Simulation summary

diffusion of the pair of substitutional Si and a vacancy on Ta sites along the (11-21) twin boundary in WC-type TaN was studied in r2SCAN (remark: not checked against measurements; not relaxed in its magnetic state), where its minimum migration barrier over directions, relative to the bulk value equals -0.72 eV and its migration barrier in the easiest direction minus the bulk's, plus the segregation energy equals -3.52 eV.